Simulation summary

a test of r²SCAN's magnetic order (no splitting calculated) gives BaCuRuO5 (space group P42/mmc) (remark: not an altermagnet) a mean AM spin splitting at the HSE06 level of 0.000 eV.